First-principles data

Calculations on the reaction RuCp(CO)2* → Ru(CO)2* + (Cp)* on Ru(10-15) with harmonic transition-state theory on RPBE//rev-vdW-DF2 (remark: an adsorbate's ring lies on the surface, and has nearly left its metal) yield a log10 of the forward rate constant in s⁻¹ at 200 °C of 8.0, a log10 of the forward rate constant in s⁻¹ at 300 °C of 8.8 and a log10 of the forward rate constant in s⁻¹ at 400 °C of 9.4.